First-principles data

## Ir1 Ni2 Pt2 Si4 (P3m1, #156)
GGA-PBEsol results
density of states within about 0.2 eV of the Fermi energy: 0.437 states/eV per atom